{"compound": "NaLi5LaSb3", "space_group": "R3m", "method": "HSE06", "calculated bandgap energy [eV]": 0.60}
{"compound": "Cl₂O₂U", "space_group": "Pnma, no. 62", "method": "r2SCAN+rVV10", "calculated bandgap energy [eV]": 2.16}